| formula | symmetry | case | method | result |
|---|---|---|---|---|
| Al4Ge | I4/m | - | LDA (VWN) | density of states within about 0.2 eV of the Fermi level 0.394 states/eV per atom |
| ScMnCo4 | F-43m | on the lattice of YMnCo4 | LDA+U | density of states within about 0.2 eV of the Fermi level 1.385 states/eV per atom; spin polarisation near the Fermi level -39.13 %; largest spin moment on one atom 3.330 μB |
| Nb₃Ni₂ | I4/mmm | - | DFT (LDA) | density of states within about 0.2 eV of the Fermi level 0.941 states/eV per atom |
| TiMo₂ | Cmmm | - | DFT-r2SCAN | density of states within about 0.2 eV of the Fermi level 1.077 states/eV per atom; Drude plasma energy (mean over directions) 6.287 eV; resistivity times mean free path, ρλ (mean over directions) 6.686 10⁻¹⁶ Ω m² |
| Zr₃FeRh₂ | P4/mmm | - | DFT-HSE06 | density of states within about 0.2 eV of the Fermi level 0.507 states/eV per atom; spin polarisation near the Fermi level 10.65 %; largest spin moment on one atom 2.885 μB |
| Pt₃SSe₂Te₃ | P3m1 | - | DFT (LDA) | density of states within about 0.2 eV of the Fermi level 0.342 states/eV per atom |
| WNi | Pmma | - | HSEsol+SOC | density of states within about 0.2 eV of the Fermi level 0.552 states/eV per atom; mean Fermi velocity 4.548 10⁵ m/s |
| Sr₂InSi | Amm2 | - | DFT-r2SCAN | density of states within about 0.2 eV of the Fermi level 0.312 states/eV per atom; mean Fermi velocity 4.189 10⁵ m/s; Drude plasma energy (mean over directions) 2.202 eV; resistivity times mean free path, ρλ (mean over directions) 46.73 10⁻¹⁶ Ω m² |
| YNiInSi₂ | I4̄m2 | - | mBEEF | density of states within about 0.2 eV of the Fermi level 0.387 states/eV per atom |
| BaZrCu | P4/nmm | on the lattice of BaZrPt | DFT-PBEsol | density of states within about 0.2 eV of the Fermi level 1.219 states/eV per atom; Drude plasma energy (mean over directions) 3.281 eV; Drude plasma energy (in the basal plane) 3.627 eV; resistivity times mean free path, ρλ (mean over directions) 13.17 10⁻¹⁶ Ω m²; resistivity times mean free path, ρλ (in the basal plane) 10.76 10⁻¹⁶ Ω m²; resistivity times mean free path, ρλ (along c) 23.92 10⁻¹⁶ Ω m² |
| LiNi₂P₂ | I4/mmm | +4.5% (001) biaxial strain, out-of-plane dimension fixed | DFT-PBEsol | density of states within about 0.2 eV of the Fermi level 0.532 states/eV per atom; energy relative to the unstrained cell 40.29 meV/atom; mean in-plane stress, positive in tension 10.26 GPa |
| Ti₂MoNi | Fm3̄m | with the lattice vectors of Ti₂MoAl | DFT (LDA) | density of states within about 0.2 eV of the Fermi level 0.578 states/eV per atom; mean Fermi velocity 3.199 10⁵ m/s; largest spin moment on one atom 0.000 μB |